Computed values

crystal  symmetry  method  result
Ga-1212 (Sr₂YCu₂GaO₇)  -  r²SCAN  11 component of the elastic stiffness tensor in Voigt notation 186 GPa; 12 component of the elastic stiffness tensor in Voigt notation 74.6 GPa; 13 component of the elastic stiffness tensor in Voigt notation 69.0 GPa; 22 component of the elastic stiffness tensor in Voigt notation 239 GPa; 23 component of the elastic stiffness tensor in Voigt notation 86.9 GPa; 33 component of the elastic stiffness tensor in Voigt notation 265 GPa
Sr₁₁Ru₁₀O₃₃  P1̄, #2  r²SCAN  45 component of the elastic stiffness tensor in Voigt notation 3.3 GPa; 46 component of the elastic stiffness tensor in Voigt notation 2.6 GPa; 56 component of the elastic stiffness tensor in Voigt notation 2.0 GPa